When RuCoHfSc [F-43m, cubic] is calculated with r²SCAN, the mean Bader basin volume (Sc) is 10.0 Å³, the mean Bader basin volume (Hf) is 14.0 Å³, the mean Bader basin volume (Co) is 17.2 Å³ and the mean Bader basin volume (Ru) is 23.3 Å³. We ran r²SCAN on Pd2IrMg3Y3 [P-62m, hexagonal] and found that its mean Bader basin volume (Y) is 17.0 Å³, its mean Bader basin volume (Mg) is 7.4 Å³, its mean Bader basin volume (Ir) is 45.0 Å³ and its mean Bader basin volume (Pd) is 37.0 Å³.